First-principles data

LDA on r2SCAN+rVV10 geometries run on proton bound to O at the 180° domain wall on (110) in tetragonal PbTiO3, a and b fixed to the SrTiO3 lattice, q = +1, defect site (0.5, 0.5, 0) in the paraelectric reference cell, 91 Å² of wall per defect (remark: not checked against measurements; may not be converged with the cell's length) finished: domain-wall propagation barrier in the absence of the defect, at equal wall area = 0.373 eV